First-principles data

Pd2MnAl (space group P4/mmm); r2SCAN; heat of formation: -0.7 eV/atom
Cs4SrPu3O12 (space group Im-3m, #229); r2SCAN; heat of formation: -2.6 eV/atom